Calculated properties

Calculations on the (1 0 0) facet of tetragonal AgCd2GaSe4 in I-42m, no. 121 (15.0 Å film) with GGA-PBEsol yield an ionization potential of 5.88 eV.
With GGA-PBEsol, we obtain for a sheet of WMo2Se4Te2 (remark: doubtful) an ionization potential of 5.40 eV.
With GGA-PBEsol, we obtain for the (1 0 0) facet of monoclinic Mg3MoN4 in C2/m, no. 12 (9.0 Å film) an ionization potential of 4.87 eV.
Calculations on germanium incorporated on the gallium sublattice in a sheet of GaSF (1 in 12) with r²SCAN yield an ionization potential of 6.66 eV.
With HSE12, we obtain for the (0 0 1) facet of orthorhombic yttrium scandate in Pnma, no. 62 (10.8 Å film) an ionization potential of 6.79 eV.
With r²SCAN+D3(BJ), we obtain for a sheet of Li2PtBr6 in P-31m (3 layers) an ionization potential of 7.22 eV.
Calculations on the (1 0 0) facet of orthorhombic ordered In0.8Ga0.2P0.8Sb0.2 in Imm2, no. 44 (6.3 Å film) with r²SCAN yield an ionization potential of 4.68 eV.
With GGA-PBEsol, we obtain for the (001) surface of Na2ThAg2Se4 in C2/m (20.8 Å film) an ionization potential of 3.77 eV.
Calculations on the (0 1 0) facet of monoclinic ScBiSe3 in P21/m, no. 11 (7.9 Å film) with HSE yield an ionization potential of 6.10 eV.
Calculations on the (100) surface of CsGaBr4 in Pnma (12.2 Å film) with HSE yield an ionization potential of 7.64 eV.
With LDA, we obtain for the (100) surface of Pb5S3SeTe in Imm2 (4.3 Å film) an ionization potential of 4.62 eV.
With HISS, we obtain for the (1 0 1) facet of tetragonal ordered Ge0.8Si0.2 in I41/amd, no. 141 (11.8 Å film, hydrogen-capped) an ionization potential of 4.92 eV.
With HSE, we obtain for the (1 0 0) facet of orthorhombic KLi2As in Pmmn, no. 59 (8.9 Å film) an ionization potential of 3.83 eV.
With r²SCAN, we obtain for the (11-20) surface of CdHg3Se2Te2 in R3m (4.5 Å film) an ionization potential of 5.45 eV.
Calculations on the (11-20) facet of rhombohedral B5SbAs4 in R3m, no. 160 (6.9 Å film) with vdW-DF-C09 yield an ionization potential of 5.23 eV.
Calculations on the (0 1 0) facet of orthorhombic bismuth oxide in Pbcn, no. 60 (10.4 Å film) with LDA yield an ionization potential of 5.13 eV.
Calculations on the (0 1 0) facet of triclinic LiC2HO2 in P-1, no. 2 (9.4 Å film) with r²SCAN yield an ionization potential of 6.59 eV.
Calculations on a neutral bismuth vacancy (next to 3 I, 2 S and 1 Te) in a sheet of Bi2STeI2 (36-atom cell) with BLYP (remark: doubtful) yield an ionization potential of 5.29 eV.
With LDA, we obtain for the (1 1 0) facet of cubic K2NaIrH6 in Fm-3m, no. 225 (5.7 Å film) an ionization potential of 4.15 eV.
With HSE, we obtain for the (1 0 0) facet of orthorhombic ordered Cd0.6Hg0.4Se0.2Te0.8 in Imm2, no. 44 (9.1 Å film) an ionization potential of 5.62 eV.
With HISS, we obtain for a sheet of MnPdO4 in C2/m (1 layer) (remark: not the ground state) an ionization potential of 10.19 eV.
Calculations on the (11-20) facet of trigonal CaMg2AsSb in P3m1, no. 156 (13.5 Å film) with r²SCAN yield an ionization potential of 4.51 eV.
Calculations on a sheet of rhombohedral BaBi2O4 in R-3m, no. 166 (3 layers) with GGA-PBEsol yield an ionization potential of 4.42 eV.
With GGA-PBEsol, we obtain for the (1 0 0) facet of triclinic magnesium titanate in P-1, no. 2 (15.1 Å film) an ionization potential of 5.61 eV.